{"formula": "TlLaGeS4", "sg": "P21/m", "xc": "r2SCAN+rVV10 shifted to the HSE06 gap", "refractive index n (λ → ∞)": 2.45, "high-frequency dielectric constant": 5.99, "refractive index n (λ = 589 nm)": 2.58, "birefringence in the long-wavelength limit": 0.071, "birefringence Δn at 589 nm": 0.079, "V_d": 14}
{"formula": "AlCsH2", "sg": "Cmcm", "xc": "r2SCAN shifted to the HSE06 gap", "refractive index n (λ → ∞)": 2.23, "high-frequency dielectric constant": 4.98, "refractive index n (λ = 589 nm)": 2.20, "birefringence in the long-wavelength limit": 0.800, "birefringence Δn at 589 nm": 0.693, "E_onset (direct absorption, α = 1/μm) [eV]": 1.39}
{"formula": "SnLiSbCl6", "sg": "P312", "xc": "r2SCAN+rVV10 shifted to the HSE06 gap", "refractive index n (λ → ∞)": 2.17, "high-frequency dielectric constant": 4.73, "refractive index n (λ = 589 nm)": 2.31, "birefringence in the long-wavelength limit": 0.009, "birefringence Δn at 589 nm": 0.027, "V_d": 10}
{"formula": "CdCs2Cl2F2", "sg": "I4/mmm", "xc": "r2SCAN+rVV10 shifted to the HSE06 gap", "refractive index n (λ → ∞)": 1.65, "high-frequency dielectric constant": 2.74, "refractive index n (λ = 589 nm)": 1.67, "birefringence in the long-wavelength limit": 0.049, "birefringence Δn at 589 nm": 0.054, "V_d": 51}
{"formula": "glaserite-type thallium molybdate", "sg": "P-3m1", "xc": "r2SCAN shifted to the HSE06 gap", "refractive index n (λ → ∞)": 2.13, "high-frequency dielectric constant": 4.53, "refractive index n (λ = 589 nm)": 2.21, "birefringence in the long-wavelength limit": 0.001, "birefringence Δn at 589 nm": 0.013, "V_d": 20}
{"formula": "Ni(H2PO2)2·6H2O", "sg": "C2/c", "xc": "r2SCAN+rVV10 shifted to the HSE06 gap", "refractive index n (λ → ∞)": 1.51, "high-frequency dielectric constant": 2.28, "refractive index n (λ = 589 nm)": 1.52, "birefringence in the long-wavelength limit": 0.003, "birefringence Δn at 589 nm": 0.003, "V_d": 86}
{"formula": "NiMg30BiO32", "sg": "Pmmm", "xc": "r2SCAN+U shifted to the HSE06 gap", "refractive index n (λ → ∞)": 1.77, "high-frequency dielectric constant": 3.12, "refractive index n (λ = 589 nm)": 1.80, "birefringence in the long-wavelength limit": 0.005, "birefringence Δn at 589 nm": 0.007, "E_onset (direct absorption, α = 1/μm) [eV]": 4.86}
{"formula": "Cs2TlYCl6", "sg": "P21/c", "xc": "r2SCAN+rVV10 shifted to the HSE06 gap", "refractive index n (λ → ∞)": 1.73, "high-frequency dielectric constant": 2.99, "refractive index n (λ = 589 nm)": 1.76, "birefringence in the long-wavelength limit": 0.010, "birefringence Δn at 589 nm": 0.011, "V_d": 33}
{"formula": "PuPtRa2O6", "sg": "Fm-3m", "xc": "r2SCAN shifted to the HSE06 gap", "refractive index n (λ → ∞)": 2.33, "high-frequency dielectric constant": 5.41, "refractive index n (λ = 589 nm)": 2.44, "V_d": 11, "E_onset (direct absorption, α = 1/μm) [eV]": 2.78, "calculated E_onset − E_g [eV]": 0.07}
{"formula": "BaB2S6", "sg": "Cmce", "xc": "r2SCAN shifted to the HSE06 gap", "refractive index n (λ → ∞)": 2.21, "high-frequency dielectric constant": 4.90, "refractive index n (λ = 589 nm)": 2.29, "birefringence in the long-wavelength limit": 0.067, "birefringence Δn at 589 nm": 0.081, "V_d": 21}
{"formula": "ScSbO4", "sg": "P21/c", "xc": "r2SCAN shifted to the HSE06 gap", "refractive index n (λ → ∞)": 1.96, "high-frequency dielectric constant": 3.83, "refractive index n (λ = 589 nm)": 1.99, "birefringence in the long-wavelength limit": 0.101, "birefringence Δn at 589 nm": 0.104, "V_d": 38}
{"formula": "Bi2TeSeCl2", "sg": "P3m1", "xc": "r2SCAN+rVV10 shifted to the HSE06 gap", "refractive index n (λ → ∞)": 2.89, "high-frequency dielectric constant": 8.37, "refractive index n (λ = 589 nm)": 3.29, "birefringence in the long-wavelength limit": 0.293, "birefringence Δn at 589 nm": 0.472, "E_onset (direct absorption, α = 1/μm) [eV]": 1.84}
{"formula": "Tl2MgF8", "sg": "C2/m", "xc": "r2SCAN shifted to the HSE06 gap", "refractive index n (λ → ∞)": 1.61, "high-frequency dielectric constant": 2.59, "refractive index n (λ = 589 nm)": 1.63, "birefringence in the long-wavelength limit": 0.062, "birefringence Δn at 589 nm": 0.064, "V_d": 38}
{"formula": "CeLa3K4S8", "sg": "R-3m", "xc": "r2SCAN+rVV10 shifted to the HSE06 gap", "refractive index n (λ → ∞)": 1.99, "high-frequency dielectric constant": 3.95, "refractive index n (λ = 589 nm)": 2.04, "birefringence in the long-wavelength limit": 0.095, "birefringence Δn at 589 nm": 0.107, "V_d": 27}
{"formula": "Ba3FeB3O9", "sg": "R-3", "xc": "r2SCAN+U shifted to the HSE06 gap", "refractive index n (λ → ∞)": 1.82, "high-frequency dielectric constant": 3.33, "refractive index n (λ = 589 nm)": 1.86, "birefringence in the long-wavelength limit": 0.025, "birefringence Δn at 589 nm": 0.032, "V_d": 32}
{"formula": "Zn3Mg4Sb2O12", "sg": "C2/c", "xc": "r2SCAN shifted to the HSE06 gap", "refractive index n (λ → ∞)": 1.82, "high-frequency dielectric constant": 3.33, "refractive index n (λ = 589 nm)": 1.86, "birefringence in the long-wavelength limit": 0.029, "birefringence Δn at 589 nm": 0.029, "V_d": 33}